Compound & Symmetry & Case & Method & Remark & Result \\
\hline
B3-type AlN with Sc at 66.7% cation-site occupancy & - & zero external stress, random alloy modelled by one Sc32Al16N48 SQS & DFT-PBEsol & the same calculation in HSE06 missed its lab check & theoretical band gap (counting any defect levels) 2.41 eV \\
a-InGaZnO (In:Ga:Zn = 1:1:4) & - & Zn atom (bonded to 4 O; 2.43 Å from the defect) at interstitial H (charge -1; as H on metal; nearest metals Zn at 1.7 Å, Zn at 1.8 Å, Zn at 2.4 Å, Zn at 2.6 Å and Zn at 2.6 Å) & LAK on r2SCAN geometries & such values missed their lab check; a learned potential made the glass; usually not the lowest form at this charge; the sign means little, as η is near 1 & quadrupole coupling C_Q of ⁶⁷Zn 15.9 MHz \\
C & Fd-3m, no. 227 & O(C) center, Δμi = 0 for all elements, relative to the elemental phases & r2SCAN with HSE06 band edges & a lower state may be missing; not checked against measurements & formation energy with Fermi level in mid gap 5.01 eV; most stable charge with Fermi level in mid gap 0.00 e \\
Mo substituting for Si at the coincidence interface of tetragonal MoSi2(110) with Ti-terminated TiN(111) & - & substituting on the most compressed Si site, one antisite atom per 0.71 nm², matched at 4:9 surface cells, rotated by 0.1°, TiN strained by 0.9% and 0.6% & DFT-r2SCAN & not checked against measurements; an idealized interface, with no sites tried inside the TiN & segregation energy from a substitutional site in bulk MoSi2 (negative if bound) -0.98 eV \\
the reaction RhCl3* + H* → RhCl2* + HCl* on Rh(111) & - & - & harmonic transition-state theory on optB88-vdW//rev-vdW-DF2 & the same calculation in rev-vdW-DF2 missed its lab check on barriers; only an estimate, as no saddle converged & log10 of the forward rate constant in s⁻¹ (200 °C, per site at unit coverages) 0.6; log10 of the forward rate constant in s⁻¹ (300 °C, per site at unit coverages) 2.9; log10 of the forward rate constant in s⁻¹ (400 °C, per site at unit coverages) 4.6; log10 of the backward rate constant in s⁻¹ (300 °C, per site at unit coverages) 12.1 \\
Si–Cl bond-breaking reaction of Si(SiH3)3–Cl, a cluster model for Si following halogen-based etching, with HF2⁻(aq) & - & 3 extra explicit H2O, [etchant] = 1 M, direct route, no adduct & ωB97M-V/C-PCM//B3LYP-D4 & this method missed its lab check & Gibbs energy of the reactant complex relative to the separated reactants (25 °C) 24.1 kJ/mol; Gibbs energy of the product complex relative to the separated reactants (25 °C) -30.3 kJ/mol \\
an O vacancy near the interface of HfO2 on Si(001) & - & 0.3 Å into the amorphous HfO2 from interface 1, the upper (001) face of Si against HfO2, at a site bonded to 1 Hf + 2 Si, Fermi level at the VBM of Si, against O2 molecules & DFT-HSE06 & one site in one model; not checked against measurements & formation energy (charge +1) 5.30 eV \\
gas-phase dissociative ionization e⁻ + 4-ClC6H4NH2 → C6H4Cl (SMILES Clc1cc[c]cc1) + NH2⁺ + 2 e⁻ & - & parent molecule: 4-chloroaniline & ωB97M-V//ωB97X-D3(BJ) & - & thermochemical threshold energy at 0 K 15.62 eV \\
a-InGaZnO4 & - & O atom (bonded to 1 In, 1 Ga and 1 Zn; 2.60 Å from the defect) at interstitial H (charge -1; as H on metal; nearest metals Zn at 1.7 Å, Ga at 1.7 Å, Ga at 3.1 Å, In at 3.4 Å and In at 3.4 Å) & DFT-r2SCAN & not checked against measurements; a learned potential made the glass; usually not the lowest form at this charge; includes a lasting rearrangement of the glass; without the cell's charged background, about 0.2 eV higher per unit of positive charge; with the core hole its sign may differ & initial-state O 1s binding-energy shift (relative to its element's mean in the defect-free film) -0.49 eV; initial-state O 1s binding-energy shift (relative to the same atom without the defect) -0.59 eV \\
one added water molecule (whole or as two hydroxyls) in amorphous In-Ga-Zn oxide (In:Ga:Zn = 1:3:6) & - & charge 0, as two hydroxyls, with O bonded to Zn at 1.93 Å, Zn at 1.93 Å, and O bonded to Ga at 1.86 Å, Zn at 1.92 Å & DFT-r2SCAN & a learned potential made the glass & highest harmonic wavenumber of the defect's atoms, with the host held 3524 cm-1; mean Bader charge of that O -1.29 e \\
zinc-blende SiGe & F-43m & vacancy of Si next to interstitial H, an ordered alloy, charge -2, spin 1/2, about Cs symmetry, nucleus: Si with 4 Ge at 2.41 to 2.47 Å, 2.47 Å from the atom with the most spin, mean of 2 alike & DFT-HSE06 & - & net spin on the atom (in its Voronoi cell) 0.069 electrons; net s spin on the atom (in its PAW sphere) 0.006 electrons; net p spin on the atom (in its PAW sphere) 0.021 electrons; net d spin on the atom (in its PAW sphere) 0.002 electrons \\
gaseous MoCpBr2⁺ & - & cation of: dibromo(cyclopentadienyl)molybdenum & ωB97M-V//ωB97X-D3(BJ) & - & ground-state spin multiplicity 3 \\